Calculated properties

At the r2SCAN level, Pt5Zn2Sn in Pbam shows a product of resistivity and electron mean free path along the least favourable axis of 38.2 ×10⁻¹⁶ Ω m².

At the r2SCAN level, Y2Au2Pb in P42/mnm shows a product of resistivity and electron mean free path along the least favourable axis of 42.4 ×10⁻¹⁶ Ω m².

According to r2SCAN, ScCrRh2 in P4/mmm has a product of resistivity and electron mean free path along the least favourable axis of 15.7 ×10⁻¹⁶ Ω m².

At the r2SCAN level, CaIr2GaAs in P4/nmm shows a product of resistivity and electron mean free path along the least favourable axis of 20.9 ×10⁻¹⁶ Ω m².

At the r2SCAN level, Co2RhIr in P4mm shows a product of resistivity and electron mean free path along the least favourable axis of 20.5 ×10⁻¹⁶ Ω m².

According to r2SCAN, Nb4NiP in P4/mcc has a product of resistivity and electron mean free path along the least favourable axis of 20.2 ×10⁻¹⁶ Ω m².

At the r2SCAN level, Zr4Ru3Cu in Pmmm shows a product of resistivity and electron mean free path along the least favourable axis of 21.1 ×10⁻¹⁶ Ω m².

At the r2SCAN level, Sn2GeAsP2 in Fmm2 shows a product of resistivity and electron mean free path along the least favourable axis of 72.1 ×10⁻¹⁶ Ω m².